DFT results

With LDA, we obtain for the (110) face of Ag₄Al₃Cu [P2/m, no. 10] (d_slab = 12.3 Å) a mean density of states in a window of roughly ±0.2 eV centred on EF of 0.300 states/eV per atom.

With PBEsol, we obtain for a neutral C vacancy (site 1 of 3) in Ti5Nb3C4 [Cm] (24-atom cell) a mean density of states in a window of roughly ±0.4 eV centred on EF of 0.714 states/eV per atom.

Calculations on CoMnZn₂ [P4mm, no. 99] with PBEsol+DMFT yield a largest screened d-shell local moment in the paramagnetic phase of 3.019 Bohr magnetons and a highest instantaneous on-site magnetic moment of the d electrons of 3.305 Bohr magnetons.

With OFR2, we obtain for NaTlO2 [I41/amd] (remark: doubtful: it includes the strain energy of another functional's geometry) a formation energy of -1.15 eV atom⁻¹.

With PBEsol+D3(BJ), we obtain for the (110) face of Cs₅F₄H [I4/m, no. 87] (d_slab = 6.7 Å) a valence band maximum below the vacuum level of 2.99 eV.

With PBEsol, we obtain for the (001) face of HgP₂ [P4₃2₁2, no. 96] (d_slab = 4.9 Å) a valence band maximum below the vacuum level of 4.84 eV.

Calculations on NaLi3C4N4 [Pm] with DD-r2SCANH yield a calculated bandgap of 10.68 eV.

With vdW-DF3-opt1, we obtain for Ca(La)⁰ (site 1 of 2) in CaLa₃Te₄ [Cmmm, no. 65] (vs. pure elements, 32 atoms/cell) (remark: doubtful: it includes the strain energy of another functional's geometry) a defect formation energy of -0.16 eV.

Calculations on Cu₂DySi₂ [I4/mmm, no. 139] with SevenNet-l3i5 (machine-learned potential) yield a formation energy of -0.61 eV atom⁻¹.

With PBEsol, we obtain for Au₂CuIn [I4̄m2, no. 119] a mean density of states in a window of roughly ±0.4 eV centred on EF of 0.290 states/eV per atom.

With PBEsol, we obtain for In(Pb) (site 3 of 3) in CdPb₅S₆ [C2/m, no. 12] (1/15 substitution) (remark: doubtful) a substitutional energy of 0.39 eV.

Calculations on Sb(Sn) in NbSnTiZn [Pmmm, no. 47] (1/8 substitution) with PBEsol yield a substitutional energy of 0.16 eV.

With LDA, we obtain for V(N)⁰ in Al₂InNP₂ [I4̄m2, no. 119] (simulation box of 30 atoms) (remark: doubtful) a total spin moment per cell of 0.000 Bohr magnetons and a largest local magnetic moment (spin contribution) of 0.000 Bohr magnetons.

With r2SCAN, we obtain for CrIn₅Mg [P4/mmm, no. 123] a mean density of states in a window of roughly ±0.4 eV centred on EF of 0.409 states/eV per atom and a largest local magnetic moment (spin contribution) of 3.694 Bohr magnetons.

Calculations on the (100) face of ClLi [P4₂/mnm, no. 136] (d_slab = 13.1 Å) with HSE06 yield a valence band maximum below the vacuum level of 8.49 eV.

With WC, we obtain for GaAl3AsPSb2 [Cm] (remark: doubtful: it includes the strain energy of another functional's geometry) a ΔE_mix vs. Cm GaAl₃As₂Sb₂ and Cm GaAl₃P₂Sb₂ of -2.924 meV per atom.

Calculations on a (110)-oriented film of CaIrY (thickness of about 7 Å, with substitution of the outermost Ca by Mg) with LDA yield a mean density of states in a window of roughly ±0.2 eV centred on EF of 0.481 states/eV per atom.

Calculations on Na(Nb) in monoclinic wolframite NbO₄Sc (1/4 substitution) with HSE06 yield a lattice constant a of 4.751 Å, a b of 5.867 Å, a length of lattice vector c of 5.237 Å, a mean dopant–neighbour distance over the 6 closest atoms of 2.306 Å and a ΔV_atom/V_atom of 5.264 %.

With optB88-vdW, we obtain for Ir₈S₇Te₅ [P1, no. 1] (remark: doubtful: it includes the strain energy of another functional's geometry) a ΔE_mix vs. Pbcn Ir₂S₃ and Pbcn Ir₂Te₃ of 164.7 meV per atom.

With vdW-DF, we obtain for V(Ir)⁰ (12-fold site) in hexagonal Laves phase Ir₂Mg (36-atom host supercell, Ir-rich regime) (remark: doubtful: it includes the strain energy of another functional's geometry) a defect formation energy of 0.50 eV.

Calculations on the (111) face of AsFe₃ [Pm3̄m, no. 221] (d_slab = 4.1 Å) with r2SCAN+rVV10 yield a net magnetic moment μ of 2.23 μB/atom.

With PET-OMat-S (machine-learned potential), we obtain for Ga₃Mg₂Pd [P6₃/mmc, no. 194] an elastic modulus C44 of 19.67 GPa, an isotropic Poisson ratio (VRH) of 0.389, an isotropic aggregate VP of 4.005 km s⁻¹, a polycrystalline transverse sound velocity of 1.706 km s⁻¹ and a θD from elastic constants of 221.1 K.

Calculations on the (112̄0) face of HfN₂Zn [P3m1, no. 156] (d_slab = 8.1 Å) with PET-OMat-S (machine-learned potential) yield a γ_surf of 1.52 J m-2.

With r2SCAN, we obtain for Taᵢ⁰ in Ba₂O₆ScTa [Amm2, no. 38] (vs. pure elements, 30 atoms/cell) a defect formation energy of 7.22 eV.